Calculations on a thin (100)-oriented layer of hafnium oxide (ca. 10 Å thick, outermost oxygen exchanged for selenium) with HSE06@PBE yield an ionization energy of 6.15 eV.
Calculations on the (001) surface of wolframite indium tantalate (d_slab = 10.3 Å) with DFT (r2SCAN) yield a mean distance to the nearest neighbour of 1.942 Å, a distance between the film's outermost nuclei of 9.504 Å and a shortest distance between two atoms of 1.823 Å.